With HISS, we obtain for C_Si near the interface of 4H-SiC(11-20) capped with nitrided SiO2 (interface 1, 6.8 Å inside the 4H-SiC) (remark: one site in one model; shallow levels aren't counted) an equilibrium defect charge for any Fermi-level position in the band gap of 4H-SiC of 0.00 e.